an O vacancy with added N near the interface of amorphous HfO2 on amorphous In3GaZn2O8, 0.1 Å into the amorphous HfO2 from interface 1; HISS (remark: one site in one model; shallow levels aren't counted; includes a wider rearrangement of the stack); thermodynamically stable charge state with EF at the valence band maximum of amorphous In3GaZn2O8 4 e; stable charge q with the Fermi energy at the amorphous In3GaZn2O8 conduction-band edge -1 e